formula  space group  system  theory  remark  substitution energy E_sub [eV]
Zr4RhGe  I422  Sb substituting for Ge, 1 in 4  rev-vdW-DF2  doubtful: it includes the strain energy of another functional's geometry  0.63